Simulation summary

r2SCAN on r2SCAN+rVV10 geometries gives an O atom (in ClMoO2; bonded to Mo; accepting an H bond from O; one of 2 alike) of the adsorbed product of the step O-SiMe3* + MoO2Cl2 → O-MoO2Cl* + SiMe3Cl (earlier: SiMe3(NMe2) binds at O-H and loses NMe2 as HNMe2) on α-cristobalite SiO2(101) with 4.9 single silanols per nm² (coverage 0.61 per nm²) (remark: the product may have lower forms) a Bader charge of O (ground state) of -0.83 e, a Bader charge of O (with the core hole, counting its charge) of -0.53 e, an adsorbate's gain of Bader electrons with the core hole (which overstates the charge transfer) of 0.26 and a range of the initial-state O 1s shifts over the like atoms (highest less lowest) of 0.14 eV.